Computed values

Be₂₂W(100) [Fd3̄m], terminated by a half-occupied layer of Be, with Be beneath / r²SCAN / surface energy: 2.45 J/m2